Task: estimate the PET-OMAD-S+D3(BJ) (machine-learned potential) result for Al4As3Sb (R3m, #160) (+3.6% (10-10) biaxial strain).
Answer: volume per atom 24.7 A^3/atom